First-principles data

| crystal | system | method | remark | retarding force on the leaving fragment at 184.87 fs [eV/Å] | retarding force on the leaving fragment at 247.78 fs [eV/Å] |
|---|---|---|---|---|---|
| monoclinic HfO2(001) after fluorination, with 7.6 bridging F per nm² | recoil ejection of HfF from the surface, collective outward surface-normal recoil of 14.26 eV on HfF with its co-shared ligands, 4 Hf-O, 1 Hf-F and 1 F-Hf substrate bonds, Hf 1.13 Å below the highest atom, 1.06 nm² cell, 0 K, one trajectory, ejecta = kicked atoms and ligands that came along, less those that separated | r²SCAN molecular dynamics | may be off, as the trajectory didn't conserve energy well | 2.12 | -0.35 |